DFT results

According to HSE06, Ru2RhAgAl6 (Amm2, #38) has a calculated electronic band gap of 0.00 eV.
At the LDA level, RuCoCuAl (P4mm, #99) (remark: doubtful: it includes the strain energy of another functional's geometry) shows an enthalpy of formation of -0.07 eV atom⁻¹.
At the OFR2 level, Ge7S2SeTe4 (R3m, #160) (+0.8% biaxial strain in the (0001) plane) shows a calculated electronic band gap of 0.37 eV.
According to r2SCAN, Pb2Cd2SnSe5 (P-1, #2) (at 4 GPa) has a length of lattice vector a of 7.169 angstrom, a cell parameter along the b axis of 8.224 angstrom, a c lattice constant of 9.244 angstrom, a density ρ of 7.697 g/cm^3, an average nearest-neighbor distance of 2.842 angstrom and a shortest bond length from Sn to its first coordination sphere of 2.872 angstrom.
According to PET-OMat-S (machine-learned potential), Ir4ZnGa3 (R-3m) has an enthalpy of formation of -0.38 eV atom⁻¹.
At the PBEsol level, BaGa4O7 (Pmn21, #31) shows a median photon energy hν for optical transitions of 9.198 eV.
At the PET-OMat-S (machine-learned potential) level, Y2CoNi4Si3 (P-4m2, #115) (remark: without LO-TO splitting) shows a highest-frequency Γ mode without LO–TO splitting of 364 1/cm.
At the r2SCAN+rVV10 level, AlBNP (C2/m) (at 5 GPa) shows an effective mass of electrons of 0.52 mₑ.
According to HSE06+D3, LiH3O2 (C2/m, #12) (+1.5% biaxial strain in the (001) plane, other dimensions held) (remark: doubtful) has a harmonic mean of the directional hole effective masses of 3.584 mₑ.
According to r2SCAN, Ca2ZrSnS6 (P21/c, #14) has a volume per atom of 22.3 Å3/atom.
According to RPA@r2SCAN, Ni5In2Bi (I4/mmm, #139) has an enthalpy of formation of 0.07 eV atom⁻¹.
According to PBEsol, Cu3Ag (I4/mmm, #139) (on the lattice of Cu3In) (remark: doubtful) has a mean carrier speed at the Fermi energy of 10.83 10⁵ m/s.
According to r2SCAN, Ta2Nb2SiC2 (R3m) (R3m order with 21% unlike pairs) has a volume per atom of 14.0 Å3/atom.
According to PBEsol+DMFT, Cr2GaC MAX phase has a largest paramagnetic-state d-shell local moment at long times of 0.373 Bohr magnetons, a largest instantaneous d-shell moment m_inst of 1.956 Bohr magnetons and a mass enhancement factor of 1.365.
According to r2SCAN, IrSn4 (Ccce) (-3.6% biaxial strain in the (010) plane) has a longest Ir bond length in the first coordination shell of 2.738 angstrom and a perpendicular strain ε⊥ along the (010) normal of 2.740 %.
At the PBEsol level, NiCuF6 (R-3, #148) shows an enthalpy of formation of -1.49 eV atom⁻¹.
According to MACE-MPA-0 (machine-learned potential), La2Pt3Ag3 (Amm2) has a Hill-averaged shear modulus GH of 21.87 GPa, an aggregate Young's modulus Y (VRH) of 59.70 GPa, an isotropic Poisson ratio (VRH) of 0.365, a longitudinal acoustic velocity (polycrystalline average) of 2.997 km s⁻¹, a transverse acoustic velocity vT in polycrystalline form of 1.384 km s⁻¹ and a Debye temperature ΘD from the average sound velocity of 166.7 K.
At the r2SCAN level, BaAl2ZrO6 (R32, #155) shows a harmonic mean of the directional hole effective masses of 1.052 mₑ.
According to r2SCAN, In2SnS4 (Cmcm, #63) has an enthalpy of formation of -0.64 eV atom⁻¹.
According to r2SCAN, LuI3O9 (P21/c, #14) has a calculated electronic band gap of 4.17 eV.
At the PBEsol level, GaCoF6 (R-3, #148) shows a D(E) averaged from about 0.2 eV below to about 0.2 eV above EF of 0.758 states/eV per atom, a spin polarization near EF of -100 %, a Hill-averaged shear modulus GH of 39.36 GPa, an aggregate Young's modulus Y (VRH) of 85.69 GPa, an elastic constant C11 of 74.73 GPa and an elastic constant C12 of -15.54 GPa.
According to PBEsol, Ti3NbCu2 (P4/mmm, #123) (+1.2% biaxial strain in the (100) plane) (remark: doubtful) has an energy relative to the unstrained structure of -0.139 meV atom⁻¹.
At the PBEsol level, Ti2HfIr2CoAl2 (P-4m2, #115) shows a D(E) averaged from about 0.2 eV below to about 0.2 eV above EF of 0.688 states/eV per atom, a Hill-averaged shear modulus GH of 62.91 GPa, an aggregate Young's modulus Y (VRH) of 169.9 GPa, an elastic constant C11 of 272.1 GPa, an elastic constant C12 of 139.4 GPa and an elastic constant C13 of 174.8 GPa.
At the PBEsol level, Hf2Ti3CN4 (I4mm, #107) (-2% biaxial strain in the (110) plane) shows a D(E) averaged from about 0.2 eV below to about 0.2 eV above EF of 0.337 states/eV per atom, an energy relative to the unstrained structure of 18.61 meV atom⁻¹ and a mean in-plane stress σ∥ (positive = tensile) of -14.67 GPa.
According to HSE06, In3Al2PSb4 (Cm, #8) (+4.5% shear strain between [010] and [001]) has a calculated minimum direct band gap of 0.787 eV, an energy relative to the unstrained structure of 4.964 meV atom⁻¹ and a τ of 1.163 GPa.
At the MACE-MPA-0 (machine-learned potential) level, TiWAl6 (C2/m, #12) shows a bulk modulus of 148 GPa.
At the PBEsol level, BaCaAg2Te2F2 (P4mm) shows an enthalpy of formation of -1.90 eV atom⁻¹.
At the HSE06 level, InAl2GaSb3As (Pm, #6) (+2% biaxial strain in the (001) plane) shows a calculated minimum direct band gap of 0.200 eV, an energy relative to the unstrained structure of 9.019 meV atom⁻¹ and a mean in-plane stress σ∥ (positive = tensile) of 2.350 GPa.
According to PBEsol, modified spinel Mg2SiO4 (+3.6% biaxial strain in the (001) plane, other dimensions held) (remark: doubtful) has a harmonic mean of the directional hole effective masses of 2.115 mₑ.
At the HSE06 level, RuCo2NiAl4 (P4/mmm, #123) (+1.2% biaxial strain in the (100) plane) shows a calculated electronic band gap of 0.00 eV.
At the SevenNet-l3i5 (machine-learned potential) level, PbIr2S6 (P-31m, #162) shows a volume per atom of 21.6 Å3/atom.
According to HSE06, V5W3Pd4 (I4mm, #107) (I4mm order with 50% unlike pairs) (remark: doubtful: it includes the strain energy of another functional's geometry) has an enthalpy of formation of -0.10 eV atom⁻¹.